Simulation summary

formula; symmetry; case; functional; remark; result
zinc-blende GaP; F-43m; Sn on P's site, charge +1, spin 1, about C3v symmetry, nucleus: Ga with 4 P at 2.35 to 2.38 Å, 5.98 Å from the atom with the most spin, mean of 6 alike; HSE06; "the ground state is unsure; the isotropic part lacks core polarization"; "A_iso(⁶⁹Ga) 4.23 MHz; Ga-69 dipolar hyperfine constant A_dip (A∥ = A_iso + 2A_dip) 3.34 MHz"
V_P-H complex near the interface of Al2O3 on In-terminated InP(001); -; 2.0 Å into the InP from interface 1, the upper cation-terminated (001) face of InP against Al2O3; HSE06; "one site in one model; includes a wider rearrangement of the stack; the passivant doesn't stay bonded at the defect; its depth differs with its charge; not checked against measurements"; "H BE w.r.t. isolated atom (Fermi level at InP VB maximum, positive = bound) 2.72 eV; H binding energy Eb (free-atom reference, positive if bound, EF at InP midgap) 2.06 eV"
*RuCl2(CO)2 → *RuCl(CO)2 + *Cl on the Al/Ru-terminated RuAl(110) facet; -; -; harmonic transition-state theory on RPBE//rev-vdW-DF2; -; "log10 of the forward rate coefficient in s⁻¹ at 200 °C 11.1; log10 of the forward rate coefficient in s⁻¹ at 300 °C 11.4; log10 of the forward rate coefficient in s⁻¹ at 400 °C 11.6; log10 kb (s⁻¹ per site, unit coverages) at 300 °C 8.7"
osmium (Os); P63/mmc; N at an interstitial site (N_i), most stable site, N next to 4 Os, N taken from N2 gas; r²SCAN; this method missed its lab check on heats of solution; "E_sol (no ZPE) 3.27 eV; ZPE-corrected solution energy 3.34 eV"
rhodium (Rh); Fm-3m; Mo impurity on the (111) surface, unreconstructed, with the B step (close-packed, with a triangular microfacet), on the vicinal (332) surface with terraces 12.3 Å wide, one Mo per 8.0 Å of step, with Mo attached to the step as an adatom; RPBE on rescaled PBEsol geometries; -; μ(Mo) 0.0 Bohr magnetons
yttrium-doped HfO2, antipolar orthorhombic phase (Pbca), 6.25% of cation sites doped, 1.56% of oxygen sites vacant as compensation; -; clamped to the polar phase's (111) plane at +1% biaxial strain, in its own lowest orientation, one quasi-random Hf30Y2O63 cell; HSE06 on r²SCAN+rVV10 geometries; not checked against measurements; calculated electronic band gap (counting any defect levels) 5.5 eV
Y2O3(111) (bixbyite, hydroxylated, 3.1 bridging OH/nm²); -; "gain peak (mostly the antisymmetric deformation of CH3 bonded to Si; the lower in wavenumber of 2 such) in the infrared difference spectrum (after less before, reacting groups only, field normal to the surface, 20 cm-1 line width) of the step O-H* + SiMe3(NMe2) → O-SiMe3* + HNMe2, 1.9 nm² cell"; r²SCAN+rVV10; "such values missed their lab check in r2SCAN+rVV10; the product may have lower forms"; harmonic frequency 1447 cm⁻¹
baddeleyite-type hafnium oxide; -; La substituting for Hf complexed with F at an interstitial site (La_Hf–F_i), in its lowest form at each charge; DD-r²SCAN; not checked against measurements; "trace of the relaxation volume tensor for q = -2, EF at the VBM 19.3 Å³; relaxation volume for q = -2, EF at the CBM 16.8 Å³; dΔE_f/dε for (001) in-plane biaxial strain (positive in tension), q = -2, εF = 0 at the VBM -255 meV/%; strain derivative of the defect formation energy under uniaxial tension along [100], charge state -2, Fermi level at the VBM -149 meV/%"